{"compound": "ThRuSi3", "space_group": "I4mm", "system": "As substituting for Si (4-fold site), 1 in 15", "method": "r2SCAN", "density of states within about 0.4 eV of the Fermi level [states/eV per atom]": 0.357}
{"compound": "Ti6In6PN2", "space_group": "C2/m", "method": "r2SCAN", "density of states within about 0.4 eV of the Fermi level [states/eV per atom]": 0.531, "energy of mixing from Ti2In2N and Ti2In2P in the R-3m structure [meV/atom]": 19.73}
{"compound": "B11 TiAu", "space_group": "P4/nmm", "system": "In substituting for Ti, 1 in 16", "method": "r2SCAN+rVV10", "density of states within about 0.4 eV of the Fermi level [states/eV per atom]": 0.577}
{"compound": "Sn₂Ga₂Co₃", "space_group": "C2/m, #12", "method": "HSE06", "density of states within about 0.4 eV of the Fermi level [states/eV per atom]": 0.198, "spin polarisation near the Fermi level [%]": -1.82, "largest spin moment on one atom [μB]": 1.095}
{"compound": "Rh₉La₃P₂", "space_group": "P-3m1, #164", "method": "vdW-DF", "density of states within about 0.4 eV of the Fermi level [states/eV per atom]": 0.634}
{"compound": "InAu2Sb", "space_group": "Pm", "method": "v2-sregTM", "density of states within about 0.4 eV of the Fermi level [states/eV per atom]": 0.402}
{"compound": "δ′-Ti₂N", "space_group": "I4₁/amd, #141", "system": "niobium replacing titanium, doped with 12.5% niobium", "method": "MS1", "density of states within about 0.4 eV of the Fermi level [states/eV per atom]": 0.497}
{"compound": "Sr2PdNi3As4", "space_group": "P-4m2", "system": "neutral Ni vacancy (4-fold site), 30-atom cell", "method": "HSE06", "density of states within about 0.4 eV of the Fermi level [states/eV per atom]": 0.418}